Relaxed structures from a DFT study of interstitial O near the interface of amorphous ZrO2 on amorphous Al2O3

They can include metastable forms and reference structures, such as a clean host or a free molecule. Learned potentials proposed many of the starting structures, and made any amorphous part.

A periodic cell (Al52O159Zr40, charge -2), relaxed in r2SCAN:
251
Lattice="11 0 0 0 11 0 0 0 23.5601" pbc="T T T"
O 0.726 4.49 0.143
Al 3.317 7.112 0.065
Zr 0.044 6.537 0.172
Zr 4.66 2.254 0.421
Zr 1.117 9.44 0.374
O 9.622 3.083 0.514
O 3.751 5.387 0.546
O 7.086 7.227 0.545
O 2.317 0.129 0.562
Zr 8.148 1.755 0.782
Zr 8.043 8.911 1.042
Zr 4.486 9.972 1.026
O 10.095 8.268 1.052
O 1.676 7.528 1.281
O 4.388 7.752 1.413
O 8.611 10.911 1.396
O 7.447 4.967 1.611
O 0.864 1.932 1.653
O 6.314 9.807 1.749
Zr 5.365 5.787 1.886
O 4.321 1.068 1.985
O 5.014 3.665 2.004
O 10.237 5.849 2.121
Zr 0.003 3.793 2.165
O 0.773 9.781 2.392
O 6.93 1.595 2.494
O 3.339 9.852 2.691
Zr 2.097 0.586 2.752
O 1.611 4.307 3.092
Zr 10.622 8.037 3.06
O 8.492 8.919 3.104
Zr 2.957 7.915 3.235
Zr 8.277 5.324 3.428
O 3.928 6.131 3.378
O 6.635 6.692 3.378
Zr 7.399 10.789 3.45
Zr 5.191 2.373 3.585
O 9.487 3.591 3.574
O 1.235 7.045 3.942
O 9.097 0.743 4.107
O 3.295 1.591 4.112
O 6.922 3.899 4.219
O 0.97 0.76 4.436
O 9.38 6.94 4.396
O 6.024 9.534 4.434
Zr 2.656 4.994 4.63
O 4.393 3.895 4.724
Zr 7.448 7.95 4.861
O 6.534 1.35 4.993
Zr 8.335 2.475 4.999
O 10.871 8.959 4.963
O 3.415 8.415 5.124
Zr 10.377 10.848 5.482
O 8.414 9.736 5.596
O 1.802 3.41 5.668
O 7.511 5.962 5.686
Zr 2.319 1.416 5.964
Zr 5.801 4.744 6.029
Zr 10.934 7.146 6.063
Zr 4.757 9.46 6.136
O 1.637 5.928 6.207
O 4.136 0.434 6.293
O 9.983 1.917 6.253
O 10.23 5.17 6.287
O 4.17 5.928 6.513
O 6.497 8.312 6.644
O 7.735 3.458 6.698
O 1.255 10.869 6.73
O 4.882 3.275 7.252
Zr 0.766 4.157 7.276
O 1.109 8.109 7.447
Zr 8.499 5.25 7.506
Zr 5.65 1.413 7.623
O 9.374 7.324 7.61
Zr 7.775 9.733 7.558
O 9.867 10.478 7.551
O 7.707 0.84 7.69
Zr 2.885 6.91 7.774
O 1.551 2.313 7.91
O 5.789 10.32 7.936
O 6.432 5.306 7.979
O 3.747 8.752 7.958
Zr 9.501 1.645 8.245
O 10.008 3.752 8.421
Zr 0.687 9.902 8.411
O 1.502 5.513 8.601
O 3.967 0.99 8.893
Zr 5.111 4.303 9.136
O 6.138 2.458 9.332
O 10.925 0.764 9.507
O 8.544 5.597 9.533
O 8.288 9.259 9.469
O 4.074 6.074 9.589
Zr 4.266 10.006 9.58
O 3.228 3.643 9.731
Zr 2.206 1.818 9.813
O 2.118 10.47 9.76
Zr 9.408 7.453 9.882
O 10.992 8.727 9.973
O 8.875 2.212 10.11
O 2.285 7.484 10.344
O 5.665 8.504 10.343
O 0.871 3.722 10.627
Zr 9.573 4.098 10.619
Zr 2.195 5.372 10.557
O 5.826 10.992 10.626
O 10.574 6.062 11.049
Zr 5.585 1.89 11.219
O 5.527 4.039 11.192
Zr 7.23 9.623 11.215
O 3.649 1.605 11.443
Zr 10.093 0.924 11.46
Zr 4.351 7.425 11.527
Zr 1.457 9.067 11.495
O 3.557 9.32 11.465
O 8.431 7.856 11.59
O 1.235 1.441 11.764
O 8.138 0.38 11.964
O 8.209 4.469 12.13
O 10.153 2.808 12.23
O 10.835 10.151 12.22
O 3.046 5.975 12.327
O 6.162 6.546 12.306
Al 0.869 3.207 12.359
Al 6.492 4.818 12.383
Al 10.702 6.284 12.813
Al 2.709 1.19 12.933
O 0.946 7.56 12.918
O 6.427 2.089 13.045
Al 7.566 7.35 13.132
O 0.625 4.817 13.191
O 6.961 9.097 13.184
O 2.025 10.455 13.363
O 2.21 2.921 13.512
Al 8.065 1.319 13.601
O 9.081 6.314 13.667
O 3.949 8.029 13.677
O 4.181 0.597 13.798
O 9.829 0.825 13.789
Al 2.387 7.019 13.965
Al 0.269 10.704 13.99
O 6.678 4.553 14.127
Al 8.45 4.552 14.18
Al 5.548 1.402 14.456
O 8.656 2.818 14.495
Al 3.294 9.751 14.56
O 6.984 0.374 14.767
Al 1.587 4.122 14.799
O 4.466 5.67 14.765
O 6.838 7.327 14.918
Al 6.795 9.579 14.902
O 0.884 1.192 15.055
Al 10.258 2.132 15.088
Al 4.964 7.328 15.1
O 2.043 8.457 15.144
O 1.968 5.828 15.255
O 10.661 9.693 15.27
Al 5.464 4.46 15.396
O 10.879 3.83 15.463
O 5.083 9.378 15.478
O 5.261 2.662 15.689
O 8.203 9.148 15.905
O 8.527 5.234 15.981
O 3.147 10.89 15.977
O 2.417 3.199 16.148
Al 8.347 7.303 16.082
Al 2.211 1.365 16.212
O 10.183 7.103 16.244
Al 0.512 8.465 16.286
O 9.676 1.186 16.465
Al 9.43 10.328 16.542
Al 10.371 5.228 16.581
O 4.316 7.215 16.8
Al 2.432 6.25 17.002
O 5.943 4.82 17.113
Al 4.364 10.236 17.17
Al 5.602 2.287 17.444
Al 7.733 4.67 17.525
O 0.854 5.387 17.532
O 1.657 7.772 17.538
O 7.337 2.807 17.578
O 7.423 7.077 17.648
O 5.452 0.583 17.665
O 10.62 9.726 17.711
Al 8.61 1.611 17.755
O 2.52 1.563 17.933
Al 2.515 3.404 17.944
Al 5.641 7.518 17.924
O 8.146 10.93 17.868
O 9.642 4.419 18.118
O 3.275 5.1 18.121
O 5.529 9.224 18.15
O 2.982 10.048 18.391
O 4.495 3.079 18.649
Al 4.986 4.9 18.667
Al 6.809 10.277 18.79
Al 2.123 8.648 18.933
O 1.182 3.507 19.173
Al 0.197 5.019 19.198
O 9.215 2.054 19.33
O 7.645 5.094 19.281
O 5.356 6.542 19.344
Al 2.696 0.493 19.429
Al 8.005 6.97 19.447
Al 10.729 10.347 19.353
O 7.6 8.855 19.642
O 0.875 0.615 19.731
O 9.722 6.898 19.687
Al 8.844 3.825 19.782
O 0.706 9.004 19.936
O 1.12 6.216 20.19
O 3.067 7.899 20.196
O 6.703 0.399 20.273
Al 1 2.262 20.401
O 2.753 1.96 20.504
O 5.355 4.418 20.485
O 9.477 10.751 20.532
Al 3.981 3.179 20.572
Al 0.014 7.547 20.61
Al 8.283 1.238 20.676
O 3.77 10.611 20.749
O 10.264 4.242 20.759
O 7.834 3 21.023
Al 2.702 6.286 21
Al 5.74 6.079 21.177
O 7.271 6.976 21.179
O 2.988 4.502 21.345
Al 5.284 0.278 21.445
Al 7.244 8.722 21.352
Al 3.977 8.866 21.39
O 5.071 2.208 21.603
O 5.664 9.359 21.748
Al 6.39 3.453 21.825
O 4.344 6.931 21.952
O 0.441 2.387 22.104
O 0.076 8.047 22.332
Al 9.542 10.591 22.277
O 8.48 0.98 22.457
Al 10.344 3.839 22.55
O 6.407 5.061 22.591
O 8.404 9.27 22.571
O 1.964 6.332 22.662
O 9.41 5.492 22.964
O 3.111 8.907 23.044
Al 2.493 4.527 23.11
O 0.056 10.932 23.07
O 5.109 0.355 23.231
O 2.767 2.758 23.441
Al 1.274 1.516 23.485
O 6.601 2.702 23.485
Al 7.746 5.695 23.54

A periodic cell (Al52O159Zr40), relaxed in r2SCAN:
251
Lattice="11 0 0 0 11 0 0 0 23.5601" pbc="T T T"
O 0.693 4.512 0.146
Al 3.262 7.146 0.097
Zr 0.002 6.556 0.172
Zr 4.618 2.258 0.422
Zr 1.089 9.473 0.38
O 9.594 3.08 0.524
O 2.291 0.153 0.573
O 3.705 5.425 0.569
O 6.965 7.238 0.566
Zr 8.124 1.756 0.805
O 10.041 8.269 1.042
Zr 7.984 8.902 1.055
Zr 4.454 9.99 1.06
O 1.627 7.561 1.291
O 4.345 7.793 1.43
O 8.588 10.896 1.395
O 7.457 5.011 1.548
O 0.836 1.938 1.663
Zr 5.373 5.813 1.847
O 6.286 9.827 1.774
O 4.328 1.073 1.989
O 5.023 3.668 1.985
O 10.222 5.856 2.112
Zr 0.007 3.8 2.162
O 0.72 9.823 2.384
O 6.965 1.595 2.575
O 3.3 9.872 2.73
Zr 2.078 0.607 2.768
Zr 10.626 8.061 3.045
O 1.624 4.312 3.074
O 8.472 8.921 3.109
Zr 2.961 7.921 3.268
Zr 8.293 5.335 3.351
O 3.934 6.145 3.366
O 6.636 6.681 3.389
Zr 7.424 10.769 3.473
Zr 5.199 2.386 3.576
O 9.502 3.603 3.572
O 1.23 7.063 3.935
O 3.307 1.603 4.116
O 9.09 0.739 4.176
O 6.957 3.917 4.2
O 9.388 6.952 4.385
O 0.987 0.759 4.47
O 6.042 9.552 4.46
Zr 2.68 4.987 4.604
O 4.424 3.912 4.691
Zr 7.461 7.93 4.875
Zr 8.368 2.505 5.013
O 10.894 8.971 4.957
O 6.506 1.426 5.13
O 3.429 8.375 5.179
Zr 10.414 10.842 5.516
O 8.455 9.696 5.623
O 1.824 3.402 5.653
O 7.53 5.981 5.719
Zr 2.358 1.417 5.977
Zr 5.845 4.755 5.979
Zr 10.928 7.147 6.041
O 1.624 5.92 6.169
Zr 4.782 9.451 6.151
O 4.17 0.424 6.29
O 10.043 1.965 6.276
O 10.213 5.179 6.294
O 4.182 5.91 6.461
O 7.718 3.464 6.704
O 6.514 8.314 6.667
O 1.321 10.863 6.769
O 4.874 3.264 7.187
Zr 0.757 4.14 7.226
Zr 5.777 1.432 7.433
O 1.111 8.092 7.445
Zr 8.508 5.259 7.538
O 7.804 0.818 7.649
O 9.385 7.334 7.642
Zr 7.83 9.703 7.571
O 9.945 10.462 7.571
Zr 2.898 6.911 7.676
O 1.584 2.329 7.918
O 5.841 10.368 7.925
O 6.444 5.307 7.979
O 3.769 8.755 7.979
Zr 9.574 1.626 8.255
O 10.024 3.748 8.432
Zr 0.772 9.88 8.446
O 1.557 5.474 8.562
O 4.019 1.033 8.889
Zr 5.109 4.242 9.025
O 6.203 2.445 9.217
O 4.109 6.085 9.443
O 0.021 0.748 9.525
O 8.42 9.301 9.488
Zr 4.335 10.07 9.54
O 8.619 5.6 9.575
Zr 2.266 1.792 9.786
O 3.229 3.662 9.778
O 2.216 10.451 9.815
Zr 9.504 7.462 9.896
O 0.091 8.73 10.048
O 8.954 2.187 10.132
O 5.806 8.516 10.17
O 2.312 7.423 10.339
Zr 2.142 5.349 10.515
O 0.842 3.714 10.642
Zr 9.619 4.07 10.628
O 5.866 10.978 10.676
Zr 5.639 1.913 11.101
O 5.603 4.067 11.071
O 10.687 6.081 11.094
Zr 4.493 7.303 11.105
Zr 7.312 9.63 11.181
Zr 10.206 0.862 11.466
O 3.721 1.615 11.454
O 3.701 9.165 11.459
O 8.49 7.865 11.584
Zr 1.585 8.976 11.582
O 1.308 1.438 11.769
O 8.241 0.351 11.935
O 8.248 4.467 12.153
O 3.293 5.918 12.238
O 6.2 6.584 12.212
O 10.198 2.744 12.283
Al 6.527 4.85 12.284
O 10.957 10.114 12.309
Al 0.91 3.179 12.371
Al 2.759 1.225 12.916
O 6.494 2.109 12.935
Al 10.813 6.298 12.873
O 1.171 7.484 13.038
Al 7.605 7.361 13.098
O 0.725 4.798 13.197
O 7.013 9.12 13.168
O 2.127 10.465 13.42
Al 8.127 1.341 13.515
O 2.253 2.908 13.547
O 9.139 6.321 13.672
O 4.285 0.628 13.793
Al 2.783 6.619 13.83
O 9.827 0.752 13.858
O 6.602 4.617 14.048
Al 8.404 4.55 14.134
O 3.653 8.195 14.104
Al 0.32 10.681 14.07
Al 5.645 1.528 14.39
Al 3.618 10.019 14.412
O 8.649 2.82 14.457
O 7.048 0.461 14.734
Al 1.548 4.111 14.832
O 4.39 5.897 14.78
Al 6.88 9.685 14.844
O 6.845 7.316 14.856
O 0.873 1.208 15.063
Al 10.238 2.129 15.071
O 1.933 5.86 15.248
Al 5.011 7.555 15.188
Al 5.407 4.6 15.331
O 10.754 9.678 15.412
O 10.852 3.827 15.472
O 5.204 9.502 15.459
O 5.23 2.781 15.575
O 8.438 5.166 15.934
O 8.181 9.156 15.921
O 3.096 10.853 15.929
Al 8.233 7.239 16.052
Al 2.182 1.377 16.224
O 2.409 3.223 16.166
O 9.995 7.054 16.32
O 9.681 1.241 16.507
Al 10.245 5.164 16.59
Al 9.259 10.455 16.567
Al 10.95 8.484 16.693
Al 2.203 6.328 16.996
O 5.072 7.232 16.965
O 3.67 7.729 16.978
O 5.833 4.736 17.112
Al 4.236 10.261 17.178
Al 5.518 2.56 17.371
O 1.44 7.942 17.398
O 0.697 5.49 17.54
O 5.277 0.802 17.601
O 7.283 2.877 17.624
Al 7.656 4.78 17.567
O 7.536 6.864 17.682
O 7.963 0.096 17.787
Al 8.596 1.745 17.755
O 10.244 9.701 17.843
O 2.432 1.575 17.937
Al 2.504 3.437 17.965
O 9.542 4.378 18.111
O 3.183 5.252 18.051
O 5.48 9.457 18.216
Al 6.11 7.845 18.378
O 2.89 10.118 18.39
O 4.329 3.205 18.617
Al 4.869 5.084 18.644
Al 6.461 10.843 18.59
Al 2.137 8.646 18.86
O 1.136 3.581 19.143
Al 0.123 5.095 19.236
O 9.19 2.01 19.368
O 7.623 5.041 19.388
Al 10.65 10.367 19.43
Al 2.594 0.536 19.459
O 5.399 6.625 19.453
Al 8.099 6.767 19.621
O 7.421 8.495 19.577
O 9.819 6.768 19.721
O 0.77 0.662 19.752
Al 8.816 3.764 19.806
O 0.682 9.005 19.848
O 6.616 0.487 20.246
O 1.165 6.244 20.169
O 3.047 7.929 20.171
Al 0.918 2.347 20.398
O 2.674 2.015 20.493
O 5.305 4.44 20.451
Al 3.923 3.224 20.568
Al 0.073 7.563 20.629
O 9.35 10.665 20.558
Al 8.237 1.218 20.715
O 3.695 10.65 20.75
O 10.252 4.204 20.756
Al 2.707 6.318 21.029
O 7.806 2.978 21.06
Al 5.695 6.059 21.232
Al 7.188 8.654 21.335
O 2.959 4.535 21.367
O 7.327 6.87 21.393
Al 3.926 8.897 21.388
Al 5.211 0.297 21.451
O 5.002 2.224 21.596
O 5.632 9.374 21.657
Al 6.342 3.429 21.833
O 4.304 6.958 21.968
O 0.403 2.403 22.121
O 0.048 8.089 22.319
Al 9.478 10.55 22.321
O 8.429 0.948 22.478
Al 10.31 3.845 22.575
O 6.283 5.011 22.642
O 8.325 9.23 22.568
O 1.921 6.365 22.67
O 9.38 5.504 22.941
O 3.079 8.933 23.046
Al 2.461 4.554 23.131
O 0.015 10.933 23.052
O 5.056 0.341 23.223
Al 7.683 5.772 23.424
Al 1.247 1.537 23.49
O 6.569 2.648 23.485
O 2.73 2.783 23.453

A periodic cell (Al52O159Zr40), relaxed in r2SCAN:
251
Lattice="11 0 0 0 11 0 0 0 23.5601" pbc="T T T"
O 0.692 4.508 0.146
Al 3.261 7.143 0.097
Zr 0.001 6.553 0.172
Zr 4.618 2.255 0.421
Zr 1.089 9.47 0.379
O 9.593 3.076 0.523
O 2.29 0.15 0.573
O 3.704 5.422 0.569
O 6.963 7.235 0.565
Zr 8.124 1.752 0.804
O 10.039 8.265 1.042
Zr 7.983 8.899 1.055
Zr 4.453 9.987 1.06
O 1.626 7.557 1.291
O 4.344 7.79 1.429
O 8.587 10.893 1.395
O 7.456 5.009 1.546
O 0.835 1.935 1.662
Zr 5.373 5.811 1.846
O 6.285 9.824 1.774
O 4.328 1.07 1.989
O 5.022 3.665 1.984
O 10.222 5.853 2.111
Zr 0.006 3.797 2.162
O 0.719 9.82 2.383
O 6.965 1.592 2.575
O 3.299 9.868 2.73
Zr 2.077 0.603 2.768
Zr 10.626 8.058 3.045
O 1.624 4.309 3.074
O 8.471 8.918 3.109
Zr 8.292 5.332 3.349
Zr 2.96 7.918 3.268
O 3.933 6.141 3.365
O 6.636 6.677 3.388
Zr 7.423 10.766 3.473
Zr 5.198 2.383 3.575
O 9.502 3.599 3.571
O 1.229 7.059 3.935
O 3.306 1.599 4.115
O 9.09 0.736 4.176
O 6.956 3.914 4.199
O 9.388 6.948 4.384
O 0.986 0.755 4.469
O 6.041 9.548 4.46
Zr 2.679 4.984 4.604
O 4.423 3.909 4.69
Zr 7.46 7.927 4.875
Zr 8.367 2.502 5.013
O 10.894 8.968 4.956
O 6.505 1.423 5.128
O 3.428 8.371 5.179
Zr 10.414 10.839 5.516
O 8.454 9.692 5.623
O 1.823 3.399 5.653
O 7.529 5.978 5.719
Zr 2.358 1.414 5.977
Zr 5.845 4.752 5.978
Zr 10.928 7.144 6.04
O 1.623 5.917 6.168
Zr 4.781 9.448 6.151
O 4.17 0.421 6.29
O 10.043 1.962 6.276
O 10.212 5.176 6.293
O 4.181 5.907 6.461
O 7.717 3.461 6.704
O 6.513 8.31 6.667
O 1.321 10.86 6.769
O 4.873 3.261 7.186
Zr 0.757 4.136 7.225
Zr 5.776 1.429 7.433
O 1.11 8.089 7.445
Zr 8.507 5.255 7.538
O 7.803 0.815 7.648
O 9.384 7.331 7.642
Zr 7.829 9.7 7.571
O 9.944 10.459 7.571
Zr 2.897 6.908 7.675
O 1.583 2.325 7.918
O 5.84 10.365 7.925
O 6.444 5.304 7.979
O 3.768 8.752 7.979
Zr 9.573 1.623 8.255
O 10.023 3.744 8.432
Zr 0.771 9.877 8.445
O 1.557 5.471 8.561
O 4.018 1.03 8.889
Zr 5.108 4.239 9.025
O 6.203 2.442 9.217
O 4.108 6.082 9.443
O 0.021 0.745 9.524
O 8.419 9.297 9.488
Zr 4.334 10.067 9.54
O 8.618 5.597 9.575
Zr 2.265 1.788 9.785
O 3.228 3.659 9.777
O 2.215 10.448 9.815
Zr 9.502 7.459 9.896
O 0.09 8.726 10.048
O 8.953 2.184 10.132
O 5.805 8.512 10.17
O 2.311 7.42 10.339
Zr 2.142 5.346 10.514
O 0.841 3.71 10.642
Zr 9.618 4.067 10.628
O 5.865 10.975 10.676
Zr 5.637 1.91 11.101
O 5.602 4.064 11.071
O 10.685 6.077 11.094
Zr 4.492 7.3 11.104
Zr 7.311 9.627 11.181
Zr 10.205 0.859 11.466
O 3.72 1.612 11.454
O 3.7 9.162 11.459
O 8.489 7.862 11.584
Zr 1.584 8.973 11.582
O 1.307 1.435 11.769
O 8.24 0.348 11.935
O 8.247 4.463 12.153
O 3.292 5.915 12.238
O 6.199 6.581 12.212
O 10.197 2.741 12.283
Al 6.526 4.846 12.284
O 10.956 10.11 12.308
Al 0.909 3.176 12.371
Al 2.757 1.221 12.916
O 6.492 2.106 12.934
Al 10.812 6.295 12.873
O 1.17 7.48 13.038
Al 7.604 7.357 13.098
O 0.724 4.795 13.197
O 7.012 9.117 13.168
O 2.125 10.462 13.42
Al 8.126 1.338 13.515
O 2.252 2.904 13.547
O 9.138 6.317 13.672
O 4.283 0.625 13.793
Al 2.782 6.615 13.83
O 9.826 0.749 13.857
O 6.601 4.614 14.048
Al 8.403 4.546 14.133
O 3.652 8.192 14.104
Al 0.319 10.678 14.07
Al 5.644 1.524 14.39
Al 3.617 10.016 14.412
O 8.648 2.817 14.457
O 7.047 0.458 14.734
Al 1.546 4.107 14.832
O 4.389 5.894 14.781
Al 6.878 9.682 14.844
O 6.844 7.312 14.856
O 0.872 1.204 15.063
Al 10.237 2.126 15.071
O 1.932 5.856 15.247
Al 5.011 7.551 15.188
Al 5.406 4.596 15.331
O 10.752 9.675 15.412
O 10.851 3.823 15.472
O 5.203 9.499 15.459
O 5.229 2.778 15.574
O 8.437 5.163 15.934
O 8.18 9.152 15.921
O 3.095 10.85 15.929
Al 8.232 7.235 16.052
Al 2.181 1.373 16.224
O 2.408 3.22 16.166
O 9.993 7.05 16.32
O 9.68 1.238 16.507
Al 10.244 5.161 16.589
Al 9.258 10.452 16.567
Al 10.949 8.481 16.693
Al 2.202 6.324 16.996
O 5.071 7.229 16.966
O 3.669 7.726 16.978
O 5.833 4.733 17.112
Al 4.236 10.257 17.178
Al 5.517 2.556 17.37
O 1.439 7.938 17.398
O 0.696 5.486 17.54
O 5.276 0.799 17.6
O 7.282 2.874 17.624
Al 7.655 4.777 17.567
O 7.535 6.861 17.682
O 7.962 0.093 17.787
Al 8.595 1.742 17.755
O 10.243 9.698 17.842
O 2.431 1.571 17.937
Al 2.503 3.434 17.964
O 9.541 4.374 18.11
O 3.182 5.248 18.051
O 5.48 9.453 18.216
Al 6.109 7.841 18.379
O 2.889 10.114 18.39
O 4.328 3.202 18.617
Al 4.867 5.08 18.644
Al 6.46 10.84 18.59
Al 2.136 8.642 18.86
O 1.135 3.577 19.143
Al 0.122 5.091 19.236
O 9.189 2.007 19.367
O 7.622 5.037 19.389
Al 10.65 10.364 19.43
Al 2.594 0.532 19.458
O 5.398 6.622 19.453
Al 8.098 6.763 19.621
O 7.42 8.49 19.578
O 9.819 6.765 19.722
O 0.769 0.659 19.752
Al 8.816 3.761 19.805
O 0.682 9.002 19.847
O 6.615 0.483 20.245
O 1.164 6.241 20.168
O 3.046 7.926 20.171
Al 0.917 2.343 20.398
O 2.673 2.011 20.493
O 5.304 4.436 20.451
Al 3.922 3.22 20.567
Al 0.072 7.559 20.628
O 9.349 10.662 20.558
Al 8.236 1.214 20.714
O 3.694 10.646 20.75
O 10.251 4.2 20.755
Al 2.706 6.315 21.029
O 7.805 2.974 21.06
Al 5.694 6.055 21.231
Al 7.187 8.65 21.336
O 2.958 4.531 21.367
O 7.326 6.866 21.395
Al 3.925 8.894 21.388
Al 5.21 0.294 21.451
O 5.001 2.221 21.595
O 5.631 9.371 21.657
Al 6.341 3.425 21.833
O 4.303 6.954 21.968
O 0.402 2.4 22.12
O 0.047 8.086 22.318
Al 9.477 10.546 22.321
O 8.428 0.944 22.477
Al 10.309 3.842 22.574
O 6.281 5.008 22.642
O 8.324 9.227 22.568
O 1.92 6.362 22.669
O 9.379 5.501 22.94
O 3.078 8.93 23.046
Al 2.461 4.551 23.13
O 0.014 10.929 23.052
O 5.055 0.338 23.223
Al 7.681 5.77 23.422
Al 1.246 1.534 23.49
O 6.568 2.645 23.484
O 2.729 2.779 23.453
